First-principles data

When the Pb3HgSeTe3(010) surface (Amm2, no. 38) (18.2 Å thick layer) is calculated with MACE-MPA-0 (machine-learned potential), the E_surf is 0.18 J/m².